{"formula": "(11-20) La3IrCd3 surface", "sg": "R-3", "xc": "r2SCAN", "surface energy [J/m2]": 0.74}